Crystal, Symmetry, Theory, Density [g/cm³], Energy above competing phases [meV/atom]
triclinic Mn17Fe13O40, "P-1, #2", r2SCAN+U, 4.90, 11